Calculated properties

Calculations on LiLuC2O6 (R-3) with r²SCAN yield a hole mass (harmonic mean over directions) of 2.236 m_e.